Computed values

formula  symmetry  method  remark  heat of formation [eV atom⁻¹]
ScIrAl₂ intermetallic  No. 63  HSE06 hybrid DFT  doubtful: it includes the strain energy of another functional's geometry  -0.97